* Ba3MnSb2O6 (P-3), Cs substituting for Ba (9-fold site), 1 in 9: HSE06 net spin moment of the cell 14.71 μB, largest spin moment on one atom 4.384 μB
* galena (PbS) (Fm-3m), Ni substituting for Pb, 1 in 16: r2SCAN net spin moment of the cell 2 μB, largest spin moment on one atom 1.395 μB
* tetragonal VGeO4 (I-4, no. 82), neutral Ge vacancy, 30-atom cell: r2SCAN net spin moment of the cell 1 μB, largest spin moment on one atom 0.782 μB
* rhombohedral Sr2SnI6 (R-3m, no. 166), In substituting for Sn, 1 in 4: rVV10 (remark: doubtful: the moment doesn't fit the electron count, so bands are partly filled on this k-mesh) net spin moment of the cell 0.556 μB, largest spin moment on one atom 0.167 μB
* triclinic Cd4Zn2S5Te (P1, no. 1), Sb substituting for S (site 5 of 5), 1 in 10: optB86b-vdW (remark: doubtful) net spin moment of the cell 0.332 μB, largest spin moment on one atom 0.066 μB
* orthorhombic In2Ga4AlSb7 (Imm2, no. 44), neutral In-on-Sb antisite (next to 1 Al and 3 Ga), 28-atom cell: optPBE-vdW (remark: doubtful) net spin moment of the cell 0.219 μB, largest spin moment on one atom 0.032 μB
* trigonal Mg3Cd3S4Te2 (P3m1, no. 156), I substituting for Te (next to 1 Cd and 3 Mg), 1 in 8: r2SCAN (remark: doubtful: the moment doesn't fit the electron count, so bands are partly filled on this k-mesh) net spin moment of the cell 0.548 μB, largest spin moment on one atom 0.020 μB
* InMn2GaO6 (R3), N substituting for O (3-fold site), 1 in 24: PBEsol net spin moment of the cell 31 μB, largest spin moment on one atom 3.766 μB
* triclinic Cd6S5Se (P1, no. 1), P substituting for S (site 5 of 5), 1 in 10: r²SCAN+D4 (remark: doubtful: the moment doesn't fit the electron count, so bands are partly filled on this k-mesh) net spin moment of the cell 0.877 μB, largest spin moment on one atom 0.216 μB
* orthorhombic Fe6Co4PtNi (Amm2, no. 38), Ir substituting for Co (next to 5 Co, 8 Fe and 1 Ni), 1 in 12: r2SCAN (remark: doubtful) net spin moment of the cell 76.4 μB
* In5AlAs4Sb2 (P3m1), neutral In-on-As antisite (site 2 of 4), 36-atom cell: r²SCAN+D4 (remark: doubtful: the moment doesn't fit the electron count, so bands are partly filled on this k-mesh) net spin moment of the cell 1.556 μB, largest spin moment on one atom 0.193 μB
* monoclinic CaV2O5 (P21/m, no. 11), Co substituting for Ca, 1 in 4: N12 (remark: doubtful: the moment doesn't fit the electron count, so bands are partly filled on this k-mesh) net spin moment of the cell 2.796 μB, largest spin moment on one atom 2.244 μB
* zinc-blende BeSe (F-43m), P substituting for Be, 1 in 27: r2SCAN net spin moment of the cell 1 μB, largest spin moment on one atom 0.385 μB
* HfZrSn2Se8 (P-3m1), P substituting for Se (site 2 of 4), 1 in 24: rev-vdW-DF2 (remark: doubtful: the moment doesn't fit the electron count, so bands are partly filled on this k-mesh) net spin moment of the cell 0.715 μB, largest spin moment on one atom 0.066 μB
* Al2PAs (R3m), neutral Al-on-P antisite (site 2 of 4), 48-atom cell: r2SCAN (remark: doubtful: the moment doesn't fit the electron count, so bands are partly filled on this k-mesh) net spin moment of the cell 1.748 μB, largest spin moment on one atom 0.156 μB
* rhombohedral Sc3Al3WO12 (R3, no. 146), neutral native O interstitial, 38-atom cell: GAM net spin moment of the cell 2 μB, largest spin moment on one atom 0.748 μB
* orthorhombic digallium triselenide, neutral Ga vacancy, 45-atom cell: r2SCAN (remark: doubtful: the moment doesn't fit the electron count, so bands are partly filled on this k-mesh) net spin moment of the cell 2.044 μB, largest spin moment on one atom 0.657 μB
* CaWO4 (C2/c), Re substituting for W, 1 in 4: PBEsol net spin moment of the cell 1 μB
* fergusonite yttrium tantalate (C2/c, no. 15), Mo substituting for Ta, 25% Mo: r2SCAN net spin moment of the cell 1 μB, largest spin moment on one atom 0.546 μB
* monoclinic V2CdCl6 (C2/m, no. 12), Nb substituting for vanadium, 1 in 6: rMS-RPBEl (remark: not the ground state; doubtful: the cells may be in different spin or electronic states, so their differences needn't come from the stated change) net spin moment of the cell 12 μB
* InNbO3, neutral Nb vacancy in a sheet, 30-atom cell: PBEsol net spin moment of the cell 1 μB
* triclinic Fe3Al2Si3 (P-1, no. 2), Cu substituting for Al (13-fold site), 1 in 8: PBEsol (remark: doubtful: the moment doesn't fit the electron count, so bands are partly filled on this k-mesh) net spin moment of the cell 0.724 μB, largest spin moment on one atom 0.236 μB
* hexagonal zinc telluride (ZnTe) (P6422, no. 181), Re substituting for Zn, 1 in 12: r2SCAN net spin moment of the cell 1 μB, largest spin moment on one atom 0.804 μB
* orthorhombic MgP2 (Pna21, no. 33), neutral P vacancy (site 2 of 2), 48-atom cell: LDA net spin moment of the cell 1 μB, largest spin moment on one atom 0.298 μB